DFT results

HSE predicts that a Si dangling bond (backed by three Si, a model of the Pb1 centre) near the interface of SiO2 on Si(001) (model 2) (1.1 Å into the Si from interface 2) (remark: one site in one model; this method missed its lab check) has a one third of the trace of the 29Si hyperfine tensor A, atom with the most spin, charge state 0 of -310.4 MHz.